{"compound": "a-SiO2 functionalized with OH at 4.1 groups/nm²", "system": "C atom (in a molecule with no bond to the surface; bonded to 3 H and Si; one of 3 alike) of intact adsorbed SiMe3(OMe), surface coverage 0.69 nm⁻²", "method": "HSE06 ΔSCF on r²SCAN+rVV10 geometries", "remark": "its lab check passed, but had no case like this; one small patch, and a learned potential made the glass; the surface is metastable, as it has a lower form", "core-level C 1s binding energy (from the vacuum level of the adsorbate-free surface, calibrated to one measured line) [eV]": 289.43}